Task: estimate the DD-PBE0 on HSE06 geometries result for Mg on Zn's site next to a vacancy of Zn in wurtzite ZnO (P63mc) (charge -1, spin 1/2, about Cs symmetry, nucleus: Zn with 4 O at 1.92 to 2.01 Å, 2.01 Å from the atom with the most spin).
Answer: zinc-67 nuclear quadrupole coupling constant (NQCC) 16.5 MHz and spin density integrated over the atom's Voronoi cell 0.008 electrons

Task: estimate the DD-PBE0 on HSE06 geometries result for a lanthanum–oxygen divacancy (VLa–VO) in hexagonal lanthanum sesquioxide (charge -2, spin 1/2, on the O site with 4 La at a mean 2.39 Å, about Cs symmetry, nucleus: O with 6 La at 2.61 to 2.81 Å, 6.52 Å from the atom with the most spin, mean of 2 alike).
Answer: isotropic ¹⁷O hyperfine constant A_iso -7.73 MHz, ¹⁷O anisotropic hfi parameter (A∥ − a)/2 -1.12 MHz, electric quadrupole interaction constant eQV_zz/h of O-17 0.51 MHz and spin density integrated over the atom's Voronoi cell 0.009 electrons

Q: What does r²SCAN+rVV10 give for one CH4 molecule in a-SiN:H with 20 at.% H (Si44N62H26 model) (at one cell's lowest site, centred 1.91 Å from the nearest atom of the undisturbed glass, closest contact H to H 1.91 Å, at rest) (remark: the glass is a bond-switching model)?
A: The highest harmonic eigenfrequency of the guest with the glass immobilised is 3170 cm⁻¹, the 2nd highest guest harmonic frequency in the frozen-host approximation is 3150 cm⁻¹, the ω_harm of the guest (3rd highest mode, fixed host) is 3130 cm⁻¹, the 4th highest harmonic frequency of the guest (host atoms fixed) is 3010 cm⁻¹, the 5th highest harmonic frequency of the guest (host atoms fixed) is 1580 cm⁻¹ and the 6th highest harmonic frequency of the guest (host atoms fixed) is 1550 cm⁻¹.

Task: estimate the scalar-relativistic r²SCAN result for an isolated pair of neutral Si and Nb atoms (lowest electronic state found, relative to the separate atoms) (remark: not checked against measurements).
Answer: E_int at R = 1.1 Å 68.49 eV, E_int at R = 1.2 Å 43.14 eV, E_int at R = 1.3 Å 27.00 eV, E_int at R = 1.4 Å 16.69 eV, E_int at R = 1.5 Å 9.961 eV and E_int at R = 1.6 Å 5.242 eV

Q: What does r²SCAN give for cleavage fracture on (010) planes in NiSi (nickel monosilicide) (Pnma) (MnP-type structure, axes b < a < c, cut between atomic planes 1.67 Å apart, with Ni and Si outermost on both sides)?
A: The broken-bond density is 42.2 per nm² and the elastic stiffness C′_33 (x′_3 along the plane normal) is 242 GPa.

Q: What does HISS give for an O vacancy near the interface of amorphous HfO2 on amorphous InGaZn4O7 (5.5 Å into the amorphous HfO2 from interface 2, total charge +1, reaction: H in the O vacancy → the vacancy + H on a nearby anion) (remark: one path at one site in one model; may include a change elsewhere in the stack; not checked against measurements)?
A: The energy barrier from the initial state to the transition state is 2.78 eV.

Q: What does transition-state theory on r²SCAN+rVV10 give for TiCl4 adsorbed on a full inhibitor layer of bis(dimethylamino)dimethylsilane (bound by SiMe2(NMe2)2 → SiC4H12N* + C2H6N*; 1.1 per nm²) on clean TiN(100) (1.78 nm² cell, gas at 10 Pa) (remark: not checked against measurements; with estimated vibrations)?
A: The log10 of the equilibrium fractional coverage by the intact molecule at 250 °C, ignoring reactions is 0.0.

Task: estimate the HSE06 result for a Li interstitial defect (Li_i) in wurtzite gallium mononitride (P6_3mc) (charge +1).
Answer: lithium–nitrogen distance for the 3 closest nitrogen neighbors 1.95 Å, force constant k of the Li–N stretch (3 nearest N atoms) 2.7 eV/Å², lithium–gallium distance for the 3 closest gallium neighbors 2.32 Å, force constant k of the Li–Ga stretch (3 nearest Ga atoms) 4.4 eV/Å², Li–Ga distance (4th to 6th nearest Ga atoms) 2.39 Å and Li–Ga stretching force constant for the 4th to 6th nearest Ga atoms 3.5 eV/Å²

Task: estimate the transition-state theory on r²SCAN+rVV10 result for the reaction SiHCl3(g) → SiHCl2* + Cl* (dissociative adsorption) at two bonded surface atoms (bare Si and bare Si) on otherwise H-saturated Si(110) (1.25 nm² cell) (remark: this method missed its lab check on barriers).
Answer: log k (base 10, s⁻¹) referenced to the adsorbed state, T = 800 °C 10.8 and log k (base 10, s⁻¹) referenced to the adsorbed state, T = 1000 °C 11.0

Q: What does r²SCAN-D4//ωB97X-D3(BJ) give for the gas-phase dissociative ionization e⁻ + AlMe(NH2)2 → AlMe(NH2)⁺ + NH2 + 2 e⁻ (remark: not checked against measurements)?
A: The 0 K thermochemical limit for the reaction is 10.88 eV.

Task: estimate the HSE06 ΔSCF on r²SCAN+rVV10 geometries result for a C atom (bonded to H and 3 F) of intact adsorbed CHF3 on pristine α-Al2O3(0001) (coverage 0.73 per nm²) (remark: its lab check passed, but had no case like this; less sure, as electrons probably drifted into a level that the hole pulls down).
Answer: EB(C 1s) (adsorbate-free surface E_vac = 0, calibrated to one experimental line) 298.49 eV

Task: estimate the ωB97M-V/SMD//B3LYP-D4 result for B-O bond cleavage in B(OH)2-OSi(OH)3 (a borosilicate glass cluster model) by HF with H3O⁺ in aqueous solution (3 further explicit waters, etchant at 1 mol/L, its parts already together, associative path) (remark: this method missed its lab check).
Answer: ΔG(separated reactants → reactant complex) at 25 °C 26.8 kJ mol⁻¹, Gibbs energy of activation for TS1 measured from the separated reactants (B-F formation and H transfer, 25 °C) 46.7 kJ mol⁻¹, free energy of intermediate 1 (adduct) at 25 °C with respect to the separated reactants 16.4 kJ mol⁻¹, second-intermediate free energy referenced to the free reactants (adduct, 25 °C) 4.5 kJ mol⁻¹, free energy of TS3 with respect to the isolated reactants at 25 °C for B–O bond cleavage with 2 hydrogen transfers 42.5 kJ mol⁻¹ and product-complex free energy at 25 °C, referenced to the free reactants 22.4 kJ mol⁻¹

Task: estimate the HSE06 result for substitutional Ge on the N site (GeN) in beta-trisilicon tetranitride (charge -2, spin 1/2, on the N site with 3 Si at a mean 1.74 Å, about Cs symmetry, nucleus: Si with 4 N at 1.67 to 1.74 Å, 3.05 Å from the atom with the most spin, mean of 2 alike) (remark: this charge is never the stable one; the isotropic part lacks core polarization).
Answer: ²⁹Si isotropic hf coupling (Axx + Ayy + Azz)/3 -111 MHz and b(²⁹Si) (A∥ = a + 2b) -5.94 MHz

Q: What does LAK on r²SCAN geometries give for an O atom (bonded to 1 In, 1 Ga and 1 Zn at 1.87 to 2.10 Å) in InGaZnO4 (amorphous) (defect-free, quenched sample 2) (remark: such values missed their lab check; a learned potential made the glass)?
A: The electric quadrupole coupling constant C_Q of the O-17 nucleus is 3.27 MHz.

Q: What does harmonic transition-state theory on r²SCAN+rVV10//rev-vdW-DF2 give for CH3NH* dissociation to CH3N* + H* at the (110) surface of tungsten (remark: the same calculation in rev-vdW-DF2 missed its lab check on barriers)?
A: The decadic logarithm of the forward rate coefficient in s⁻¹ at 200 °C is 11.1, the decadic logarithm of the forward rate coefficient in s⁻¹ at 300 °C is 11.5, the decadic logarithm of the forward rate coefficient in s⁻¹ at 400 °C is 11.8 and the 300 °C reverse rate constant per site at unit coverages, log10(k/s⁻¹) is -1.0.

Task: estimate the r²SCAN result for C (carbon) (Fd-3m) (in uniaxial strain normal to (100), lateral lattice held).
Answer: volume change at 1.2% tensile strain 1.2 %, volume change at 3% tensile strain 3.0 %, volume change at 6% tensile strain 6.0 %, volume change at 9% tensile strain 9.0 %, volume change at 12% tensile strain 12.0 % and volume change at 15% tensile strain 15.0 %

Task: estimate the r²SCAN+rVV10 on rescaled rev-vdW-DF2 geometries result for substitutional As at the Si site 3.0 Å below the Co/Si-terminated CoSi(100) surface (remark: the same calculation in rev-vdW-DF2 missed its lab check on pure metals; the slab may have a lower magnetic state).
Answer: E_segr from a like site at 4.4 Å depth to this site (negative if exothermic) -0.10 eV

Q: What does r²SCAN-D4//ωB97X-D3(BJ) give for the gas-phase dissociation RhCp(PF3) → RhCp + PF3 (remark: not checked against measurements; a ground state's spin is unsure)?
A: The BDE(0 K) is 2.17 eV.

Q: What does r²SCAN+rVV10 give for the reaction Hf(OtBu)4 → Hf(OtBu)3* + OtBu* (Hf(OtBu)4 = tetrakis(tert-butoxo)hafnium) at a full inhibitor layer of bis(dimethylamino)dimethylsilane (bound by SiMe2(NMe2)2 → SiC6H17N2* + ½ H2; 1.9 per nm²), less one molecule per cell, on bare (0001) face of ruthenium (1.57 nm² cell)?
A: The Bader atomic charge of the Ru atom taking part in the reaction, at the transition state is 0.17 e, the Bader atomic charge of the Hf atom taking part in the reaction, at the transition state is 2.58 e and the Bader atomic charge of the O atom taking part in the reaction, at the transition state is -1.16 e.

Q: What does r²SCAN+rVV10 give for a slab model of the monoclinic ZrO2 (111) surface (P21/c, free-standing, 8 cation layers) (in-plane lattice relaxed, with areas as cut, bare) (remark: not checked against measurements)?
A: The lower principal in-plane strain from the bulk's lattice (positive if tensile) is -1.50 %, the higher principal in-plane strain from the bulk's lattice (positive if tensile) is 0.20 % and the energy gained by relaxing the in-plane lattice is 6.8 meV per cation.

Task: estimate the rev-vdW-DF2 result for chain-C6 adsorbed on Al/Sc-terminated Al3Sc(111) (chain-C6: a chain of bare carbon atoms).
Answer: closest C(ads)–Al(surf) contact 2.00 Å, closest C(ads)–Sc(surf) contact 2.21 Å and maximum C-C bond length within the adsorbate 1.38 Å

Task: estimate the HSE06 result for substitutional F on the Se site (FSe) in alpha-diarsenic triselenide (on the 4e site with 2 As neighbours at a mean 2.41 Å, with the pure elements as reservoirs) (remark: not checked against measurements).
Answer: E_form (EF at midgap) -1.67 eV, defect charge state q (EF at midgap) 0.00 e, charge-state +1 formation energy (EF at the VB maximum) -2.64 eV, charge-state 0 formation energy (EF at the VB maximum) -1.67 eV and charge-state -1 formation energy (EF at the VB maximum) -0.44 eV

Task: estimate the one-shot HSE06 on r²SCAN+rVV10 orbitals and geometries result for a free-standing Hf0.5Zr0.5O2 slab (parent phase: polar orthorhombic Pca21, orientation: (011), cation layers: 8) (polar axis c, Hf and Zr in alternate planes, with 3 × (O replaced by 2 F) on each face per 37 Å² cell) (remark: not checked against measurements; the k-mesh can miss a band edge).
Answer: ionization potential (IP) on the positive-polarization side 9.29 eV, ionisation potential at the negatively polarised face 10.49 eV, E_vac − E_CBM at the positive polar face 4.11 eV, EA of the negatively polarized surface 5.31 eV and computed bandgap (counting any surface states) 5.18 eV

Q: What does DD-PBE0 on HSE06 geometries give for a N–vacancy defect pair (NO–VO) in zircon-type hafnium(IV) silicate (charge 0, spin 1/2, about Cs symmetry, nucleus: Si with 1 N at 1.63 Å and 2 O at 1.64 Å, with the most spin) (remark: this charge is never the stable one; the isotropic part lacks core polarization)?
A: The ²⁹Si isotropic hf coupling (Axx + Ayy + Azz)/3 is -286 MHz and the b(²⁹Si) (A∥ = a + 2b) is -36.6 MHz.

Task: estimate the r²SCAN+rVV10 result for the reaction Hf-O-H* + LaCp3 → Hf-O-La(C5H5)2* + CpH (next cycle's ligand exchange; following O-H* + HfCl4 → O-HfCl3* + HCl and then O-HfCl3* + H2O → O-HfCl2(OH)* + HCl and then O-HfCl2(OH)* + H2O → O-HfCl(OH)2* + HCl and then O-HfCl(OH)2* + H2O → O-Hf(OH)3* + HCl; the grafted Hf is bonded to one O and one OH of the surface) on low-cristobalite SiO2(101) with 4.9 single silanol groups per square nanometre (1.63 nm² cell).
Answer: La-O bond length of the newly formed bond in the product 2.20 Å

Q: What does r²SCAN-D4//PBE0-D3(BJ) give for the gas-phase reaction Rh(allyl)(chd) → Rh(chd) + allyl (chd: 1,3-cyclohexadiene) (remark: not checked against measurements; a structure keeps a stray imaginary mode)?
A: The bond-breaking enthalpy at 298 K is 342.1 kJ mol⁻¹.

Q: What does ωB97M-V//ωB97X-D3(BJ) give for the gas-phase dissociation InMe2(NHMe) → InMe(NHMe) + CH3 (remark: not checked against measurements)?
A: The BDE(0 K) is 2.76 eV.

Q: What does ωB97X-D3(BJ) give for gaseous GaHMe (name: hydrido(methyl)gallium)?
A: The zero-point vibrational energy is 1.105 eV, the lowest vibrational frequency in the harmonic approximation is 109 cm⁻¹ and the max. harmonic vib. freq. is 3168 cm⁻¹.

Task: estimate the HISS result for O-vacancy defect in an a-In-Zn-O film composition of In:Zn = 1:5 (atomic) (mean over sites, Fermi level at the conduction band minimum, against ½O2) (remark: a learned potential made the glass; not checked against measurements).
Answer: formation energy in charge state +2 3.71 eV

Q: What does HSE06 ΔSCF on r²SCAN geometries give for an O atom (neighbours Ga at 1.83 Å (which has 4 O), Ga at 1.92 Å (5 O), Zn at 1.93 Å (5 O)) in amorphous Ga-Zn oxide (Ga:Zn = 1:1) (defect-free, quenched sample 1) (remark: not checked against measurements; a learned potential made the glass)?
A: The O 1s core-level binding energy shift relative to the O average in the defect-free film is -0.27 eV.

Q: What does CCSD(T)//ωB97X-D3(BJ) give for the gas-phase dissociative electron attachment e⁻ + RuI2(CO) → RuI(CO)⁻ + I (remark: not checked against measurements)?
A: The 0 K thermochemical limit for the reaction is -0.28 eV.

Task: estimate the r²SCAN result for diffusion of Ag along the fcc Cu Σ5 (310)[001] symmetric tilt GB (remark: this method missed its lab check).
Answer: Ag–V pair migration energy along [001] (Cu sites) 1.16 eV and Ag–V pair migration energy along [1-30] (Cu sites) 1.27 eV